DFT results

ZnCd2MgS4 (11-20) (R3m), 4.0 Å thick film by HSE06 → computed E_g 3.28 eV
Ti2HfN2 (100) (Immm), 9.3 Å thick film by r2SCAN → density of states within about 0.2 eV of the Fermi energy 0.602 states/eV per atom
BiRhSe (001) (P2_13), 12.6 Å thick film by optB86b-vdW → EA 4.65 eV
InCu4Au (F-43m), magnesium-on-indium substitution, substituted fraction x = 1/4 by r2SCAN → substitution energy E_sub -0.70 eV
RhV2C (11-20) (P6_3/mmc), 7.1 Å thick film by LDA (remark: doubtful: it includes the strain energy of another functional's geometry) → surface energy γ 3.43 J/m^2
GaCu2Zr (10-10) (P6_3/mmc), 7.2 Å thick film by SG4 → density of states within about 0.2 eV of the Fermi energy 0.561 states/eV per atom
In2IrBa (11-20) (R3m), 9.3 Å thick film by HSEsol (remark: doubtful: it includes the strain energy of another functional's geometry) → surface energy γ 0.84 J/m^2
In2GaAlSb4 (Pm), neutral Al vacancy (site 1 of 2), 32-atom cell by HSE06 → computed largest eigenvalue gap in the neighborhood of the Fermi level 0.413 eV, computed energy gap between occupied and unoccupied states 0.000 eV